Formula & Space group & Theory & Result \\
\hline
hexagonal ordered In$_{0.5}$Ga$_{0.5}$Se & P6$_3$mc & optB88-vdW & hole eff. mass (directional harmonic avg.) 0.113 m_0 \\
triclinic ordered Hf$_{0.25}$Zr$_{0.75}$O$_2$ & P1 & GGA-PBEsol & hole eff. mass (directional harmonic avg.) 1.892 m_0; E$_{mix}$ (ref. HfO$_2$ and ZrO$_2$, both Pca21) 0.351 meV atom⁻¹ \\